Q: What does HSE06-D3//r2SCAN+rVV10 give for EtSH adsorbed on bare monoclinic HfO2(-111) (coverage 0.76 per nm², reacted: split into C2H5S (on Hf) and H (on O), 1 S-H bond opened) (remark: not checked against measurements; other products may be lower)?
A: The reactive adsorption energy from the gas (negative if exothermic) is -1.82 eV.

Task: estimate the ωB97M-V//r2SCAN+rVV10 result for HfBr4 adsorbed on Si(100)-(2×1), with one Cl on each dimer atom (coverage 0.85 per nm², reacted: split into HfClBr3 (with Cl from the surface, unbound) and Br (on Si), 1 Br-Hf bond opened) (remark: not checked against measurements; other products may be lower).
Answer: reactive adsorption energy from the gas (negative if exothermic) -0.50 eV